VPd2Cu [No. 123] by DFT (LDA) (remark: doubtful) => ⟨vF⟩ 3.344 10⁵ m/s
IrRh [No. 59] by rev-vdW-DF2 (remark: doubtful) => ⟨vF⟩ 4.537 10⁵ m/s
NbVMn2 [P4/mmm] by DFT-HSE06 (remark: doubtful) => ⟨vF⟩ 6.250 10⁵ m/s
NaCl-type gadolinium monobismuthide by DFT-PBEsol (remark: doubtful) => ⟨vF⟩ 3.842 10⁵ m/s